Al3InS4Se2 [#8] | DFT (LDA) (remark: doubtful: it includes the strain energy of another functional's geometry) | ΔH_mix relative to In2S2Se (I41md) and Al2S2Se (I41md): -2.454 meV per atom
AlIn3S4Se2 [Cm] | r2SCAN+D4 (remark: doubtful: it includes the strain energy of another functional's geometry) | ΔH_mix relative to In2S2Se (I41md) and Al2S2Se (I41md): -2.618 meV per atom